Crystal  Case  Theory  Remark  ΔE<sub>removal</sub> at the most favorable site found, with any ligands drawn from the surface [eV]
AlN(10-10), with one OH on each top Al and one H on each top N, after adsorbing 2.2 HF per nm²  removal of one surface atom as NH3(g), 0.93 nm² cell  RPBE//r2SCAN+rVV10  not checked against measurements; a rebuilt layer, which a real surface needn't reach; an upper bound; the starting surface has a lower form  -0.44
initially bare Al(111), after adsorbing 4.8 I per nm²  removal of one surface atom as AlI(g), 0.83 nm² cell  r2SCAN+rVV10  not checked against measurements; an upper bound  2.66
initially bare Ru(0001), after adsorbing 4.0 O per nm²  removal of one surface atom as RuO3(g), 0.76 nm² cell  RPBE//r2SCAN+rVV10  not checked against measurements; an upper bound  7.72
rearranged form of bare C54-TiSi2(001), after adsorbing 15.3 Cl per nm²  removal of one surface atom as TiCl4(g), 1.57 nm² surface cell  RPBE//r2SCAN+rVV10  not checked against measurements; a rebuilt layer, which a real surface needn't reach; an upper bound  -0.55
germanium (100) surface, initially bare with p(2×2) buckled dimers, with 9.4 × 10¹⁴ F atoms/cm² adsorbed  removal of one surface atom as GeF(g), 1.28 nm² surface cell  rev-vdW-DF2//r2SCAN+rVV10  not checked against measurements; a rebuilt layer, which a real surface needn't reach; an upper bound  3.10
clean Cu(110) surface after uptake of 11.2 H atoms/nm²  removal of one surface atom as Cu(g), 0.72 nm² surface cell  rev-vdW-DF2//r2SCAN+rVV10  not checked against measurements; an upper bound  4.02
MgO(100), starting from the clean surface, with 5.7 O per nm² each exchanged for 2 Br  removal of one surface atom as MgBr2(g), 1.41 nm² surface cell  RPBE//r2SCAN+rVV10  not checked against measurements; a rebuilt layer, which a real surface needn't reach; an upper bound  1.01
β-Si<sub>3</sub>N<sub>4</sub>(0001) with surface densities of 6.0 nm⁻² NH<sub>2</sub> and 6.0 nm⁻² NH, following replacement of 6.0 nm⁻² NH<sub>2</sub> with F  removal of one surface atom as SiF4(g), 1.50 nm² surface cell  HSE06//r2SCAN+rVV10  not checked against measurements; an upper bound  8.25
Si<sub>0.5</sub>Ge<sub>0.5</sub>(100)-(2×1) with one H per dimer atom, after I substitution of 6.5 H per nm²  removal of one surface atom as SiI4(g), 1.23 nm² surface cell  HSE06//r2SCAN+rVV10  not checked against measurements; an upper bound; one random arrangement of the alloy  3.30
Si(100)-(2×1), with one H on each dimer atom, after replacing 3.4 H per nm² by F  removal of one surface atom as SiF4(g), 1.18 nm² cell  HSE06//r2SCAN+rVV10  not checked against measurements; an upper bound  4.97
TiN(100) + 16.8 H/nm² (adsorbed on the bare surface)  removal of one surface atom as TiH(g), 0.71 nm² surface cell  r2SCAN+rVV10  not checked against measurements; a rebuilt layer, which a real surface needn't reach; an upper bound  7.27
initially bare rutile TiO2(110), after adsorbing 5.2 HF per nm²  removal of one surface atom as H2O(g), 1.15 nm² cell  HSE06//r2SCAN+rVV10  not checked against measurements; a rebuilt layer, which a real surface needn't reach; an upper bound; sensitive to the slab's thickness  0.88
rearranged configuration of clean monoclinic HfO<sub>2</sub>(001) after HF adsorption at 5.7 molecules/nm²  removal of one surface atom as H2O(g), 1.05 nm² surface cell  HSE06//r2SCAN+rVV10  not checked against measurements; a rebuilt layer, which a real surface needn't reach; an upper bound  1.44
clean Ni(100) surface after uptake of 8.3 H atoms/nm²  removal of one surface atom as Ni(g), 0.96 nm² surface cell  RPBE//r2SCAN+rVV10  not checked against measurements; an upper bound; its electronic state is in doubt  4.68
bare RuAl(110)  removal of one surface atom as Ru(g), 1.00 nm² cell  RPBE//r2SCAN+rVV10  not checked against measurements; an upper bound; r2SCAN+rVV10's magnetism here may be an artefact  6.73
rearranged form of fluorinated β-Ga2O3(010), with terminal F and bridging F, after replacing 0.7 O per nm² by 2 F each  removal of one surface atom as GaF3(g), 1.37 nm² surface cell  r2SCAN+rVV10  not checked against measurements; an upper bound  3.90
initially bare diamond(100), with symmetric dimers (2×1), after adsorbing 19.8 H per nm²  removal of one surface atom as CH2(g), 1.01 nm² cell  rev-vdW-DF2//r2SCAN+rVV10  not checked against measurements; a rebuilt layer, which a real surface needn't reach; an upper bound; r2SCAN+rVV10's magnetism here may be an artefact  5.98
initially bare Mo(110), after adsorbing 7.2 Br per nm²  removal of one surface atom as MoBr4(g), 0.84 nm² cell  rev-vdW-DF2//r2SCAN+rVV10  not checked against measurements; an upper bound  8.99
rearranged hydroxyl-terminated (OH) hexagonal La<sub>2</sub>O<sub>3</sub>(0001) slab after HF adsorption at 1.7 molecules nm⁻²  removal of one surface atom as H2O(g), 1.20 nm² surface cell  HSE06//r2SCAN+rVV10  not checked against measurements; a rebuilt layer, which a real surface needn't reach; an upper bound  0.91
HF-dosed hydroxylated m-ZrO<sub>2</sub>(-111), 4.5 bridging OH/nm² before dosing and 0.8 HF/nm² adsorbed  removal of one surface atom as H2O(g), 1.33 nm² surface cell  r2SCAN+rVV10  not checked against measurements; a rebuilt layer, which a real surface needn't reach; an upper bound  1.25
rearranged form of amorphous SiO2 with F, after replacing 0.7 O per nm² by 2 F each  removal of one surface atom as SiF4(g), 1.45 nm² cell  HSE06//r2SCAN+rVV10  not checked against measurements; an upper bound; one patch of a glass that a learned potential made  3.85
InGaZnO<sub>4</sub> (amorphous, initially bare) after HBr adsorption to a surface coverage of 6.0 per square nanometer  removal of one surface atom as H2O(g), 1.16 nm² surface cell  rev-vdW-DF2//r2SCAN+rVV10  not checked against measurements; a rebuilt layer, which a real surface needn't reach; an upper bound; one patch of a glass that a learned potential made  1.45
initially bare W(110), after adsorbing 10.6 O per nm²  removal of one surface atom as WO3(g), 0.85 nm² cell  rev-vdW-DF2//r2SCAN+rVV10  not checked against measurements; an upper bound  10.29
clean Pt(111) surface after uptake of 3.7 Cl atoms/nm²  removal of one surface atom as PtCl2(g), 0.80 nm² surface cell  rev-vdW-DF2//r2SCAN+rVV10  not checked against measurements; an upper bound  4.73